First-principles data

formula & space group & case & functional & remark & result & experimental value \\
\hline
RhAsS & Pca2₁, no. 29 & - & HSE06 hybrid DFT & - & theoretical largest energy gap near the Fermi level 1.867 eV; theoretical gap between the highest occupied and lowest unoccupied levels 1.867 eV & RhAsS (phase not stated): band gap 1.2 eV \\
(112̄0)-oriented In₃Te surface & R3̄m, no. 166 & thickness t = 6.2 Å & TM & doubtful & density of electronic states g(E) within roughly 0.2 eV on either side of the Fermi level 0.271 states/eV per atom & - \\
GaIn₂N₃ & Imm2, no. 44 & - & HSE06 hybrid DFT & doubtful: a label or description may not fit the structure that was computed & a-axis length 5.910 Å; lattice parameter c 3.397 Å & - \\
BaCdOS & P63mc & - & HSE06 hybrid DFT & - & ΔE_f -1.78 eV atom⁻¹ & - \\
(1 1 0)-oriented BaCuMnSe₃ surface & Cmcm, no. 63 & thickness t = 3.8 Å & r2SCAN meta-GGA & - & E_vac − E_VBM 4.62 eV & - \\
PtAu₄Ag & Cmmm, no. 65 & neutral Pt-on-Ag antisite, 36-atom supercell, referenced to the pure elements & SevenNet-0 (machine-learned potential) & - & formation energy E_f 0.21 eV & - \\
K2NiF4-type Ca2SiO4 & I4/mmm & Sn substituting for Si, 1 in 9 & AM05 & doubtful: it includes the strain energy of another functional's geometry & substitution energy E_sub 5.53 eV & - \\
AgInSn & P2/m & neutral In vacancy, 24-atom cell & r2SCAN meta-GGA & - & density of electronic states g(E) within roughly 0.4 eV on either side of the Fermi level 0.379 states/eV per atom & - \\
Co₂Al₃ & I4/mmm, no. 139 & neutral Al vacancy (next to 9 Al and 5 Co), supercell of 25 atoms, under aluminum-rich conditions & DFT (PBEsol) & - & formation energy E_f 1.72 eV & - \\
YNi₁₁Si & C2/m, no. 12 & neutral Si-on-Ni antisite (next to 8 Ni and 2 Si), 26-atom simulation cell & HSEsol & - & density of electronic states g(E) within roughly 0.4 eV on either side of the Fermi level 0.268 states/eV per atom; near-E_F spin polarization -4.70 %; total spin magnetic moment of the cell 13.2 Bohr magnetons; highest spin moment of any atom 1.021 Bohr magnetons & - \\
Fe₂IrRh₃Pt₃ & Cm, no. 8 & - & DFT (PBEsol) & not the ground state & density of electronic states g(E) within roughly 0.4 eV on either side of the Fermi level 1.194 states/eV per atom; near-E_F spin polarization 3.68 %; highest spin moment of any atom 2.890 Bohr magnetons; enthalpy of mixing ΔH_mix from the C2/m end members Fe₂Ir₄Pt₃ and Fe₂Rh₄Pt₃ -7.800 meV/atom & - \\
TaV₂Ru & F4̄3m, no. 216 & - & r2SCAN meta-GGA & - & ΔE_f -0.28 eV atom⁻¹ & - \\